At the PBE+D3 level, a neutral Ga vacancy in GaAlO3 in R32 (40-atom cell) shows a M$_{tot}$ per cell of 3 μB and a largest local spin magnetic moment μ$_{spin}$ of 0.462 μB.

At the DFT (PBE) level, a La substitutional on Zr ($\mathrm{La_{Zr}}$) in tetragonal zirconium(IV) oxide (1/8 substitution) shows a M$_{tot}$ per cell of 0.997 μB and a largest local spin magnetic moment μ$_{spin}$ of 0.081 μB.

According to DFT-LDA, a N substitutional on O ($\mathrm{N_{O}}$) (site 8 of 8) in ordered Mg$_{0.125}$Zn$_{0.875}$O in P3m1 (12.5% N substitution) (remark: doubtful) has a M$_{tot}$ per cell of 0.273 μB and a largest local spin magnetic moment μ$_{spin}$ of 0.198 μB.

According to PBE+D3(BJ), a neutral S vacancy ($\mathrm{V_{S}}$) (next to 3 Ce) in CeZrO$_2$S$_2$ in R3m (calculated in a cell of 24 atoms) has a M$_{tot}$ per cell of 2 μB and a largest local spin magnetic moment μ$_{spin}$ of 0.530 μB.

At the PW91 level, a neutral Ge vacancy ($\mathrm{V_{Ge}}$) (site 2 of 3) in SnGe$_3$Si$_8$ in P3m1 (calculated in a cell of 36 atoms) (remark: doubtful) shows a M$_{tot}$ per cell of 0.000 μB.

At the r2SCAN meta-GGA level, a C substitutional on N ($\mathrm{C_{N}}$) in wurtzite indium mononitride (1/18 substitution) (remark: doubtful: the moment doesn't fit the electron count, so bands are partly filled on this k-mesh) shows a M$_{tot}$ per cell of 0.850 μB and a largest local spin magnetic moment μ$_{spin}$ of 0.179 μB.

According to DFT (PBE), a neutral Al vacancy in AlSb in P3m1 (under +1% of biaxial strain in the (0001) plane, 36-atom cell) (remark: doubtful) has a M$_{tot}$ per cell of 0.241 μB and a largest local spin magnetic moment μ$_{spin}$ of 0.032 μB.

At the r2SCAN meta-GGA level, a C substitutional on N ($\mathrm{C_{N}}$) in wurtzite aluminium nitride in P6$_3$mc (2.78% C substitution) shows a M$_{tot}$ per cell of 1 μB and a largest local spin magnetic moment μ$_{spin}$ of 0.363 μB.

At the r2SCAN meta-GGA level, a neutral Cu-on-In antisite defect ($\mathrm{Cu_{In}}$) in chalcopyrite copper indium selenide in I$\bar{4}$2d (calculated in a cell of 32 atoms) (remark: doubtful) shows a M$_{tot}$ per cell of 0.449 μB and a largest local spin magnetic moment μ$_{spin}$ of 0.050 μB.

According to r2SCAN+D4, a neutral In-on-Sb antisite (next to 4 In) in In3Ga2As3Sb2 in Cm (30-atom cell) (remark: doubtful) has a M$_{tot}$ per cell of 0.444 μB and a largest local spin magnetic moment μ$_{spin}$ of 0.069 μB.

According to r2SCAN meta-GGA, a Cl substitutional on O ($\mathrm{Cl_{O}}$) (site 2 of 3) in Te$_2$GeO$_6$ in P2$_1$/c (1/24 substitution) has a M$_{tot}$ per cell of 1 μB and a largest local spin magnetic moment μ$_{spin}$ of 0.128 μB.

According to DFT (PBE), a Zr substitutional on Ta ($\mathrm{Zr_{Ta}}$) in M'-type yttrium orthotantalate (1/4 substitution) (remark: doubtful) has a M$_{tot}$ per cell of 0.000 μB and a largest local spin magnetic moment μ$_{spin}$ of 0.000 μB.

At the DFT (PBEsol) level, an Ag substitutional on Cd ($\mathrm{Ag_{Cd}}$) in CdB$_2$HfO$_6$ in R$\bar{3}$ (1/4 substitution) shows a M$_{tot}$ per cell of 1 μB and a largest local spin magnetic moment μ$_{spin}$ of 0.436 μB.

At the DFT-LDA level, a neutral Ga interstitial in GaAlN2 in P3m1 (36-atom cell) shows a M$_{tot}$ per cell of 1 μB and a largest local spin magnetic moment μ$_{spin}$ of 0.217 μB.

At the DFT (PBEsol) level, N substituting for O (site 1 of 6) in HfZr3O8 in Amm2 (12.5% N) shows a M$_{tot}$ per cell of 1 μB and a largest local spin magnetic moment μ$_{spin}$ of 0.230 μB.

According to DFT (PBE), a neutral Al vacancy ($\mathrm{V_{Al}}$) (site 1 of 3) in LuAl$_3$O$_6$ (lutetium aluminum oxide) in R3 (calculated in a cell of 40 atoms) has a M$_{tot}$ per cell of 3.001 μB and a largest local spin magnetic moment μ$_{spin}$ of 0.386 μB.

At the DFT (PBEsol) level, a C substitutional on N ($\mathrm{C_{N}}$) in Li$_2$MnN$_2$ (lithium manganese nitride) in P$\bar{3}$m1 (12.5% C substitution) shows a M$_{tot}$ per cell of 11 μB and a largest local spin magnetic moment μ$_{spin}$ of 2.449 μB.

At the r2SCAN meta-GGA level, a neutral Cd vacancy ($\mathrm{V_{Cd}}$) in ordered Zn$_{0.25}$Cd$_{0.75}$O in P$\bar{4}$3m (calculated in a cell of 32 atoms) shows a M$_{tot}$ per cell of 2 μB and a largest local spin magnetic moment μ$_{spin}$ of 0.278 μB.

According to DFT (PBEsol), N substituting for O (site 2 of 3) in Zr3GeO8 in Cmmm (1 in 16) has a M$_{tot}$ per cell of 1 μB and a largest local spin magnetic moment μ$_{spin}$ of 0.570 μB.

According to HSE06+D3(BJ), a neutral Na vacancy ($\mathrm{V_{Na}}$) in NaSrAs (sodium strontium arsenide) in P$\bar{6}$2m (calculated in a cell of 27 atoms) (remark: doubtful) has a M$_{tot}$ per cell of 1 μB.

At the DFT (PBEsol) level, a N substitutional on C ($\mathrm{N_{C}}$) (site 4 of 5) in carborundum in P3m1 (1/20 substitution) (remark: doubtful) shows a M$_{tot}$ per cell of 0.109 μB and a largest local spin magnetic moment μ$_{spin}$ of 0.005 μB.

At the r2SCAN meta-GGA level, a neutral Zr vacancy ($\mathrm{V_{Zr}}$) (site 2 of 2) in ordered ZrSi$_{0.5}$Ge$_{0.5}$O$_4$ in C2 (calculated in a cell of 24 atoms) shows a M$_{tot}$ per cell of 4.001 μB and a largest local spin magnetic moment μ$_{spin}$ of 0.645 μB.

At the DFT (PBE) level, a C substitutional on N ($\mathrm{C_{N}}$) (site 1 of 8) in Ge$_5$HfN$_8$ in Pm (1/16 substitution) shows a M$_{tot}$ per cell of 1 μB and a largest local spin magnetic moment μ$_{spin}$ of 0.441 μB.

At the PBE+D3(BJ) level, Br substituting for S in Mo2SSe2Te in P3m1 (1 in 4) (remark: doubtful) shows a M$_{tot}$ per cell of 0.251 μB and a largest local spin magnetic moment μ$_{spin}$ of 0.064 μB.